| formula | symmetry | case | theory | density of states within about 0.2 eV of the Fermi energy [states/eV per atom] |
|---|---|---|---|---|
| C12Ca | P6/mmm | two-dimensional crystal, 1 layer | rev-vdW-DF2 | 0.192 |
| GeTa (001) surface | P2_13 | 7.6 Å film | r²SCAN | 0.474 |